At the r²SCAN level, Li4Ti11O24 [P1, No. 1] shows a density ρ of 3.71 g/cm³, a signed distance to the hull of all other phases (positive above) of 38 meV atom⁻¹ and a cohesion energy of 6.38 eV/atom.

According to r²SCAN, Ag2AlBS4 [I-4, No. 82] has a density ρ of 4.26 g/cm³, a signed distance to the hull of all other phases (positive above) of 29 meV atom⁻¹ and a cohesion energy of 4.02 eV/atom.

According to r²SCAN, Sc5Ge2 [C2/c, No. 15] has a density ρ of 4.03 g/cm³, a signed distance to the hull of all other phases (positive above) of 59 meV atom⁻¹, a cohesion energy of 4.63 eV/atom and an electronic density of states at the Fermi level N(E_F) of 0.58 per eV per atom.

According to r2SCAN+rVV10, La4AsTe3 [Cmmm, No. 65] has a density ρ of 6.43 g/cm³, a signed distance to the hull of all other phases (positive above) of 3 meV atom⁻¹, a cohesion energy of 5.31 eV/atom and an electronic density of states at the Fermi level N(E_F) of 0.51 per eV per atom.

At the r2SCAN+rVV10 level, Sr2Sb [I4/mmm, No. 139] shows a density ρ of 4.42 g/cm³, a cohesion energy of 3.27 eV/atom and an electronic density of states at the Fermi level N(E_F) of 0.275 per eV per atom.

According to r2SCAN+U+rVV10, MnGa2I8 [C2/m, No. 12] has a density ρ of 4.68 g/cm³ and a signed distance to the hull of all other phases (positive above) of 6 meV atom⁻¹.

According to r²SCAN, NbSiO4 [Amm2, No. 38] has a density ρ of 4.43 g/cm³, a signed distance to the hull of all other phases (positive above) of 96 meV atom⁻¹ and a cohesion energy of 6.56 eV/atom.

According to r²SCAN, NeV8N8 [P-6m2, No. 187] (nonmagnetic calculation) has a density ρ of 6.02 g/cm³, a cohesion energy of 5.15 eV/atom and an electronic density of states at the Fermi level N(E_F) of 0.428 per eV per atom.

According to r²SCAN, Sr3Ru2O9 [P-1] has a density ρ of 5.04 g/cm³, a signed distance to the hull of all other phases (positive above) of 15 meV atom⁻¹ and a cohesion energy of 5.12 eV/atom.

At the r²SCAN level, Li8In3 [R-3m] shows a density ρ of 3.28 g/cm³, a signed distance to the hull of all other phases (positive above) of 6 meV atom⁻¹, a cohesion energy of 2.11 eV/atom and an electronic density of states at the Fermi level N(E_F) of 0.36 per eV per atom.

At the r²SCAN level, Tb2Ti2O7 [Fd-3m] shows a density ρ of 6.74 g/cm³ and a signed distance to the hull of all other phases (positive above) of 16 meV atom⁻¹. Experimentally, it has a density of 6700 kg/m³.

According to r²SCAN, Li2V2Si5O13 [P-1, No. 2] has a density ρ of 3.17 g/cm³, a signed distance to the hull of all other phases (positive above) of 52 meV atom⁻¹ and a cohesion energy of 6.07 eV/atom.